* La5Ru3Al2 (I213, No. 199): a learned potential, Reuss's bound at 300 K, on a structure that the potential relaxed and DFT didn't Reuss bulk modulus at 300 K from a machine-learning interatomic potential 73.1 GPa